At the r²SCAN level, Ta diffusion along the coincidence interface of Ru(0001) with Ta-terminated WC-type TaN(0001) (commensurate 16:13 interface supercell, rotated 13.9°, TaN strained 2.2%/2.2%) (remark: this method missed its lab check; an idealized interface) shows a relative stability of substitutional Ta (energy above the lowest-energy Ta state there) of 0.00 eV.